Crystal; System; Method; Remark; Result
surface reaction HF(a) → F(a) + H(a) over Si-terminated Mo₃Si(110) precovered by F at 17.7 per nm²; 1.35 nm² surface supercell; RPBE//rev-vdW-DF2; "the surface itself rearranges; the barrier may be too high, as the path starts above the reactants' lowest state; the layer rearranges into a higher form than its reference, and a lower one may exist"; intrinsic activation energy of the surface step, from the adsorbed reactant 2.46 eV
the reaction MoOCl4* → MoCl4* + O* on Mo/Si-terminated tetragonal MoSi2(110); -; rev-vdW-DF2; "this method missed its lab check; it probably has a faster way to split"; "intrinsic activation energy of the surface step, from the adsorbed reactant 0.72 eV; E_TS − E(gas-phase reactant) -4.24 eV"
the reaction AlH(CH3)* → Al(CH3)* + H* on Al/Cu-terminated θ-CuAl2(101); -; optB88-vdW//rev-vdW-DF2; the same calculation in rev-vdW-DF2 missed its lab check; intrinsic activation energy of the surface step, from the adsorbed reactant 0.38 eV
reaction Ir(CH2CHCHCH2)(Cp)* → Ir(Cp)* + CH2CHCHCH2* on Ir(211) precovered with 1.6 (Cp) per nm²; 1.82 nm² surface supercell; optB88-vdW//rev-vdW-DF2; "the same calculation in rev-vdW-DF2 missed its lab check on clean surfaces' barriers; the barrier may be too high, as the path starts above the reactants' lowest state"; "intrinsic activation energy of the surface step, from the adsorbed reactant 0.76 eV; E_TS − E(gas-phase reactant) -3.10 eV; transition-state destabilisation relative to the clean surface, both energies referenced to the gas (positive = less stable) 1.03 eV"
the reaction MoO2Br2* → MoO2Br* + Br* on Mo(110) precovered with 3.6 C2H5 per nm²; 1.12 nm² cell; rev-vdW-DF2; "this method missed its lab check on clean surfaces' barriers; the layer rearranges into a higher form than its reference, and a lower one may exist; the saddle has no imaginary mode on a rigid slab"; intrinsic activation energy of the surface step, from the adsorbed reactant 0.42 eV
elementary step SiFN(CH₃)₂* + * → SiN(CH₃)₂* + F* on Mo₅Si₃(110) with Si termination; -; rev-vdW-DF2; this method missed its lab check; intrinsic activation energy of the surface step, from the adsorbed reactant 0.70 eV
the reaction Al(CH3)3Cl* → Al(CH3)2Cl* + CH3* on Al-terminated NiAl(100); -; RPBE//rev-vdW-DF2; a bond is so stretched that an adsorbate may be little more than its pieces; intrinsic activation energy of the surface step, from the adsorbed reactant 0.15 eV
reaction Ru(hfac)2(CO)2* → Ru(hfac)(CO)2* + hfac* on Ru(0001) precovered with 5.0 O per nm²; 1.59 nm² cell, hfac: hexafluoroacetylacetonate; RPBE//rev-vdW-DF2; "the barrier may be too high, as the path starts above the reactants' lowest state; DFT didn't follow the whole path; the reactant is unbound in this method, so this means little"; intrinsic activation energy of the surface step, from the adsorbed reactant 1.02 eV
surface reaction SiN(CH₃)₂(ads) → N(CH₃)₂(ads) + Si(ads) on Ti₅Si₃(0001) with mixed Si/Ti termination; -; r2SCAN+rVV10//rev-vdW-DF2; "the same calculation in rev-vdW-DF2 missed its lab check; run without spin, with rev-vdW-DF2's change with spin added; the program warned about an electronic state"; intrinsic activation energy of the surface step, from the adsorbed reactant 1.06 eV
dissociation of Ni(CH₂CHCH₂)₂* into Ni(CH₂CHCH₂)* and CH₂CHCH₂* on the Si-terminated NiSi₂(111) slab precovered by N(CH₃)₂ at 2.6 per nm²; 1.15 nm² surface supercell; r2SCAN+rVV10//rev-vdW-DF2; the same calculation in rev-vdW-DF2 missed its lab check on clean surfaces' barriers; "intrinsic activation energy of the surface step, from the adsorbed reactant 0.26 eV; E_TS − E(gas-phase reactant) -2.10 eV; transition-state destabilisation relative to the clean surface, both energies referenced to the gas (positive = less stable) 0.93 eV"
the reaction AlCl2F* → AlCl2* + F* on Al/Ir-terminated IrAl(110) precovered with 11.7 F per nm²; 1.02 nm² cell; optB88-vdW//rev-vdW-DF2; "the same calculation in rev-vdW-DF2 missed its lab check on clean surfaces' barriers; the surface itself rearranges; an adsorbed state may be short-lived; the layer has a lower arrangement that the search missed; the layer rearranges into a higher form than its reference, and a lower one may exist; may include a further rebuilding of the surface; only an estimate, as no saddle converged"; intrinsic activation energy of the surface step, from the adsorbed reactant 1.56 eV
Al(CH₃)₂* dissociation into Al(CH₃)* and CH₃* on Rh(100); -; r2SCAN+rVV10//rev-vdW-DF2; "the same calculation in rev-vdW-DF2 missed its lab check; the saddle is mainly another motion than the bond's breaking"; intrinsic activation energy of the surface step, from the adsorbed reactant 0.06 eV
elementary step SiHCl₃* → SiCl₃* + H* on CoSi₂(111) (Si termination) with CH₂CHCH₂ pre-adsorbed at 6.3 per nm²; 1.12 nm² surface supercell; rev-vdW-DF2; "this method missed its lab check on clean surfaces' barriers; the surface itself rearranges; the barrier may be too high, as the path starts above the reactants' lowest state; the layer rearranges into a higher form than its reference, and a lower one may exist; the search may have missed a lower arrangement of the layer; the barrier may be too low, as DFT didn't follow the whole path"; intrinsic activation energy of the surface step, from the adsorbed reactant 2.17 eV
surface reaction Rh(CH₂CHCH₂)(CO)₂(ads) → Rh(CH₂CHCH)(CO)₂(ads) + H(ads) on Al/Rh-terminated RhAl(110) initially covered with C₂H₅ at 4.0 per nm²; 1.01 nm² surface supercell; r2SCAN+rVV10//rev-vdW-DF2; "the same calculation in rev-vdW-DF2 missed its lab check on clean surfaces' barriers; the layer rearranges into a higher form than its reference, and a lower one may exist; the barrier may be too high, as the path starts above the reactants' lowest state"; intrinsic activation energy of the surface step, from the adsorbed reactant 1.46 eV
reaction HfCp(NH)Cl2* → HfCpCl2* + NH* on Hf/N-terminated HfN(100); -; r2SCAN+rVV10//rev-vdW-DF2; the same calculation in rev-vdW-DF2 missed its lab check; intrinsic activation energy of the surface step, from the adsorbed reactant 1.62 eV
C₂H₂* dissociating into CHC* and H* on Ru/Si-terminated RuSi (CsCl type) (110) precovered with 9.3 SiCl per square nanometre; 0.97 nm² surface supercell; rev-vdW-DF2; "this method missed its lab check on clean surfaces' barriers; the surface itself rearranges; the layer rearranges into a lower form than its reference; the layer has a lower arrangement that the search missed; the top lies below the separated reactants or products"; intrinsic activation energy of the surface step, from the adsorbed reactant 1.44 eV
H₂O₂(a) → OOH(a) + H(a) on the Ni(111) facet; -; optB88-vdW//rev-vdW-DF2; "the same calculation in rev-vdW-DF2 missed its lab check; only an estimate, as no saddle converged; a reactant or product has no intact minimum; further bonds break past the saddle"; "intrinsic activation energy of the surface step, from the adsorbed reactant 0.52 eV; E_TS − E(gas-phase reactant) -0.08 eV"
bond cleavage in SiI₂N(CH₃)₂* to yield N(CH₃)₂* and SiI₂* on the Si-terminated HfSi(210) slab (bulk cell with b < c < a); -; r2SCAN+rVV10//rev-vdW-DF2; "the same calculation in rev-vdW-DF2 missed its lab check; only an estimate, as no saddle converged"; intrinsic activation energy of the surface step, from the adsorbed reactant 0.39 eV
reaction Al(N(CH3)2)3Cl* → Al(N(CH3)2)2Cl* + N(CH3)2* on Al/Cu-terminated η2-CuAl(001) (axes b < c < a); -; RPBE//rev-vdW-DF2; DFT didn't follow the whole path; intrinsic activation energy of the surface step, from the adsorbed reactant 0.73 eV
reaction Sc(Me-amd)Cp2* → Sc(Me-amd)(Cp)* + (Cp)* on Al/Sc-terminated Al3Sc(111) precovered with 2.0 (Cp) per nm²; 2.03 nm² cell, Me-amd: N,N'-dimethylacetamidinate; r2SCAN+rVV10//rev-vdW-DF2; "the same calculation in rev-vdW-DF2 missed its lab check on clean surfaces' barriers; the path may rise further; only an estimate, as no saddle converged"; intrinsic activation energy of the surface step, from the adsorbed reactant 0.75 eV
Ni(CH₂CHCH₂)₂* → Ni(CH₂CHCH₂)* + CH₂CHCH₂* step on a mixed Ni/Si-terminated NiSi(111) slab carrying 5.2 co-adsorbed I per nm²; 1.16 nm² surface supercell; rev-vdW-DF2; "this method missed its lab check on clean surfaces' barriers; the layer rearranges into a higher form than its reference, and a lower one may exist; the saddle has no imaginary mode on a rigid slab; the surface itself rearranges"; intrinsic activation energy of the surface step, from the adsorbed reactant 0.30 eV
fragmentation of the cyclic adsorbate C(CH₃)(SiCl)CHCHCHCH into methyl-Cp and SiCl adspecies on the silicon-terminated (011) facet of PtSi in the b < a < c setting; -; r2SCAN+rVV10//rev-vdW-DF2; "the same calculation in rev-vdW-DF2 missed its lab check; the surface itself rearranges"; intrinsic activation energy of the surface step, from the adsorbed reactant 0.64 eV
dissociation of adsorbed NO into adsorbed N and O on Pt(111); -; rev-vdW-DF2; this method missed its lab check; intrinsic activation energy of the surface step, from the adsorbed reactant 2.10 eV